Simulation summary

Crystal  Symmetry  Case  Functional  Remark  Surface energy [J/m²]  experiment
VW3CN3  P3m1, #156  (11-20) facet, 4.3 Å thick film  GGA-PBEsol  -  3.05  -
LaY4Au5  P4/mmm  (110) surface, 7.5 Å film  r²SCAN  -  1.02  -
Pd  Fm-3m  (111) surface, 4.5 Å film  r2SCAN+rVV10  doubtful: it includes the strain energy of another functional's geometry  1.84  Pd (fcc, Fm-3m): mean surface energy = 2.1 J/m²
BiSO3F  P21/m, #11  (001) facet, 12.9 Å thick film  HSEsol+SOC  doubtful: it includes the strain energy of another functional's geometry  0.33  -
yttrium rhodium gallium silicide (YRh2GaSi)  P4/nmm, #129  (100) facet, 4.1 Å thick film  BEEF-vdW  doubtful: it includes the strain energy of another functional's geometry  1.45  -
PbCdSTe  R3m  (11-20) surface, 6.3 Å film  PET-OMat-S (machine-learned potential)  -  0.12  -
CuAlSeTe  Cc, #9  (010) facet, 12.2 Å thick film  r²SCAN  -  0.39  -
W-Mo-Ru compound WMo2Ru3  P-6m2, #187  (11-20) facet, 5.5 Å thick film  PET-OMat-S (machine-learned potential)  -  2.59  -
Ir-Co compound Ir3Co4  I4/mmm, #139  (001) facet, 12.2 Å thick film  GGA-PBEsol  -  3.19  -
Ag-Cu compound Ag2Cu3  P4/mmm, #123  (100) facet, 4.2 Å thick film  PET-OMAD-S (machine-learned potential)  -  1.58  -
tantalum niobium oxide (TaNb2O6)  P42/mnm, #136  (001) facet, 4.4 Å thick film  GGA-PBEsol  -  1.57  -
CdHg2SeTe2  Cmc21  (100) surface, 13.5 Å film  HISS+SOC  doubtful: it includes the strain energy of another functional's geometry  0.14  -
Mg7In2Ga2  C2/m  (100) surface, 10.3 Å film  HSE  doubtful: it includes the strain energy of another functional's geometry  0.72  -
Ca-Mg-Cu compound CaMg3Cu3  P63/m, #176  (0001) facet, 10.6 Å thick film  HSE03  doubtful: it includes the strain energy of another functional's geometry  0.83  -
EuHBr (europium hydride bromide)  P4/nmm, #129  (100) facet, 8.1 Å thick film  GGA-PBEsol  -  0.58  -
La-Pd-Cu-Ga compound LaPdCuGa  R3m, #160  (11-20) facet, 8.7 Å thick film  HSE  doubtful: it includes the strain energy of another functional's geometry  1.11  -